Simulation summary

BiLiO2 [P4mm] was studied in rev-vdW-DF2, where its average electron effective mass equals 0.65 m0. Within PBE, C2HfSi [R3m] (remark: doubtful) is found to have an average electron effective mass of 0.63 m0. Within PBE, AgAu2CuNa12O8 [Amm2] (-3% equibiaxial strain in (001)) is found to have an average electron effective mass of 1.08 m0. Within PBEsol, AsMgO6V [Cm] is found to have an average electron effective mass of 2.96 m0. As5Cs3O9 [P31m] was studied in PBE, where its average electron effective mass equals 0.63 m0. Within PBE, Hf3TiO8 [I-42m] (+2.4% uniaxial strain along [110], other dimensions held) (remark: doubtful) is found to have an average electron effective mass of 2.78 m0. Within PBE, AlCu2O4Sc [C2/m] (+0.5% [010] uniaxial strain) is found to have an average electron effective mass of 0.63 m0. GeO8SiTi2 [Imm2] (in the unit cell of Sn2SiGeO8) was studied in r2SCAN, where its average electron effective mass equals 1.22 m0. Al5InP6 [Pmm2] was studied in PBEsol (remark: doubtful), where its average electron effective mass equals 0.36 m0. lithium aluminum selenide [R-3m] was studied in PBE+D3(BJ), where its average electron effective mass equals 0.41 m0. Within GLLB-SC, HgGa2S4 [Ama2] is found to have an average electron effective mass of 0.24 m0. Within PBEsol, Sr2HfTiO6 [Pmm2] (+2.25% uniaxial strain along [100]) is found to have an average electron effective mass of 1.26 m0. Within vdW-DF-cx, F5Li4Na [I4/mmm] (shear strain of +3.38% between the [001] and [100] directions) is found to have an average electron effective mass of 0.79 m0. B3NP2 [Imm2] (+1% equibiaxial strain in (100)) was studied in LDA (remark: doubtful), where its average electron effective mass equals 0.40 m0. Within RPBE, TiSi2O6 [C2] (on the lattice of Si2GeO6) (remark: doubtful) is found to have an average electron effective mass of 4.55 m0. Within TASK, Ba3P4 [Fdd2] is found to have an average electron effective mass of 0.69 m0. InN2Sc [P4/mmm] (-1.5% [001] uniaxial strain) was studied in PBEsol, where its average electron effective mass equals 0.12 m0. lead tellurite [P21/m] (-2% [010] uniaxial strain) was studied in r2SCAN, where its average electron effective mass equals 1.44 m0. AlAsGaP [Pmc21] (shear strain of +2.4% between the [001] and [010] directions) was studied in LAK (remark: doubtful), where its average electron effective mass equals 0.27 m0. Within PBEsol, PbSbS2Br [C2/m] (+2% uniaxial strain along [100], other dimensions held) is found to have an average electron effective mass of 0.31 m0. Lu3C2I [P-3m1] was studied in r2SCAN, where its average electron effective mass equals 0.34 m0. Within r2SCAN, Mg3Zn3Al4N8 [C2] (+3% uniaxial strain along [010]) is found to have an average electron effective mass of 0.24 m0. orthorhombic lanthanum dititanate [Cmc21] (shear strain of +1.2% between the [010] and [100] directions) was studied in r2SCAN, where its average electron effective mass equals 1.55 m0. Within PBEsol, ZnCdAl4Se8 [C2] is found to have an average electron effective mass of 0.18 m0. PbMgS2 [R3m] (at 1.5 GPa) was studied in PBEsol, where its average electron effective mass equals 0.52 m0. Within PBE, Mo3O12W [Pm] (+3% equibiaxial strain in (001)) is found to have an average electron effective mass of 1.35 m0. I2Li4PbSe2 [P4/mmm] was studied in PBE, where its average electron effective mass equals 0.27 m0. Within GLLB-SC, Sr2InVO6 [Fm-3m] (+2.25% shear strain between [110] and [001]) (remark: doubtful) is found to have an average electron effective mass of 3.12 m0. Within PBEsol+SOC, Al4S2SeTe [Pm] (remark: doubtful) is found to have an average electron effective mass of 0.49 m0. Within PBE, Mg3O8Zn5 [Imm2] is found to have an average electron effective mass of 0.25 m0. Within LDA, BiNbO6Pb2 [Pmm2] is found to have an average electron effective mass of 0.54 m0. Mg2O3Zn [Immm] (+3% equibiaxial strain in (001)) was studied in PBE, where its average electron effective mass equals 0.28 m0.